Computed values

DFT (r2SCAN) gives NaMn₂(PO₄)(P₂O₇) in C2/c a volume of 11.6 Å³/atom.

hybrid DFT (HSE06) predicts that CdSb₂O₆ in P-31m has a calculated least direct gap of 3.87 eV.